At the PET-OMat-S (machine-learned potential) level, Ni$_{6}$Sc$_{5}$Mg (Immm, #71) shows a bulk modulus of 101 GPa.
According to LDA+SOC, Zn$_{2}$Pu (Fd$\bar{3}$m, #227) has a net moment of 1.56 μB/atom.
At the r2SCAN+rVV10 level, the neutral nitrogen interstitial in Ni$_{3}$Mg$_{2}$Si (R$\bar{3}$m, #166) (24-site supercell, all Δμ = 0 relative to the elemental phases) shows a defect formation energy of 1.01 eV.
At the r2SCAN level, a palladium atom occupying a magnesium lattice site in ilmenite magnesium metatitanate (1 in every 8 substituted) shows a substitution energy of 6.14 eV.
According to PBEsol, the (100) surface of AuAl8 (I4/mmm) (8.5 Å film) has a mean distance to the nearest neighbour of 2.755 Å, a distance between the film's outermost nuclei of 6.921 Å and a shortest distance between two atoms of 2.721 Å.
According to HSE06, a neutral palladium vacancy in SnPd$_{4}$BaP$_{2}$ (P4/mmm, #123) (32-site supercell, all Δμ = 0 relative to the elemental phases) (remark: doubtful: it includes the strain energy of another functional's geometry) has a defect formation energy of 1.62 eV.
At the HSE06 level, Sn$_{4}$FeMn(1 0 0) (I422, #97) (12.9 Å slab) shows a computed band gap of 0.00 eV.
According to HSE06, a silicon atom occupying a titanium lattice site (site 1 of 2) in gamma-trititanium pentoxide (1 in every 12 substituted) (remark: doubtful: the cell isn't fully relaxed) has a density of states within about 0.4 eV of the Fermi level of 0.031 states/eV per atom.